- Mo (Im-3m), substitutional Ru-S pair (both on Mo sites), 108-site cell, d_pair = 3.27 Å, site-to-site distance 3.15 Å, 4 host neighbors in common: DFT-r2SCAN shortest S-Mo distance 2.58 Å, displacement of S off the lattice site 0.13 Å
- gaseous ScCp2(SiH3)⁻, doublet, anion of: bis(cyclopentadienyl)(silyl)scandium: ωB97X-D3(BJ) Hirshfeld spin population on the silyl ligand 0.02
- w-Al0.75Sc0.25N with 4.17% of the anion sites occupied by C and 4.17% by O, σ = 0, Al36Sc12C2N44O2 SQS (one configuration), homogeneous P reversal, wurtzite → h-BN-like → inverted wurtzite: r²SCAN+rVV10 mean travel of the anions relative to the cations 1.026 Å, effective charge of an anion over its travel -3.00 e
- amorphous Ga2O3, O atom (bonded to 3 Ga; 2.41 Å from the defect) at an O vacancy (charge 0; the missing O was bonded to 3 Ga; nearest metals Ga at 1.4 Å, Ga at 1.8 Å, Ga at 2.2 Å, Ga at 2.8 Å and Ga at 3.0 Å): DFT-r2SCAN (remark: such values missed their lab check; a learned potential made the glass) quadrupole coupling C_Q of ¹⁷O 4.75 MHz, field-gradient asymmetry η 0.58
- second intermediate in the aqueous cleavage of the Si-H bond of Si(SiH3)2F-H (a cluster model of silicon) by NH2O⁻, 3 further explicit waters, etchant at 1 mol/L, associative path; at this point: adduct: B3LYP-D4/C-PCM Si-H distance (bond to the leaving group) 1.532 Å
- TaC (Fm-3m), vacancy-mediated migration of Rh, substituting for C, as a complex with a vacant C site: DFT-r2SCAN Bader charge of Rh (in the lowest state) -1.36 e, magnetic moment of Rh (in the lowest state) 0 μB, relaxation volume (in the lowest state) 11.6 Å³, shortest Rh-Ta distance (in the lowest state) 2.44 Å, shortest Rh-C distance (in the lowest state) 3.16 Å
- Si–Ge bond oxidation in Si(OH)3-GeH3 (SiGe cluster model) by aqueous H2SO5, 1 mol dm⁻³ preassociated etchant, 3 further water molecules treated explicitly, oxidation in more than one elementary step: ωB97M-V/C-PCM//B3LYP-D4 (remark: this method missed its lab check; the change with temperature is unreliable; ωB97M-V's barriers for Ge and SiGe are far above those from measured etch rates) log10 of the Eyring rate per bond in s⁻¹ (80 °C, 1 mol/L of preassociated etchant) -3.2, log10 of the Eyring rate per bond in s⁻¹ (130 °C, 1 mol/L of preassociated etchant) -2.5
- AlAs (F-43m), fully relaxed (001)[100] shear deformation: DFT-r2SCAN lowest phonon frequency (over a small supercell's wavevectors without the translations, negative if imaginary, at 31.5% shear strain) 2.05 THz